* Hf2WTaO8 (space group Cmmm), -2% biaxial strain in the (001) plane: LDA longest Ta–X distance (X = first-shell neighbor) 2.028 Å, strain perpendicular to the (001) plane 2.158 %
* LaAlTa2O8 (space group C2), +1% biaxial strain in the (100) plane: GGA-PBE longest Ta–X distance (X = first-shell neighbor) 2.072 Å, strain perpendicular to the (100) plane -0.421 %
* TaW7 (space group P2/m), -1.5% uniaxial strain along [001]: GGA-PBEsol longest Ta–X distance (X = first-shell neighbor) 2.761 Å, average lateral strain 0.443 %
* Ta2VNbO10 (space group Amm2), at 5 GPa: GGA-PBE longest Ta–X distance (X = first-shell neighbor) 2.018 Å, relative change in volume ΔV/V0 -5.943 %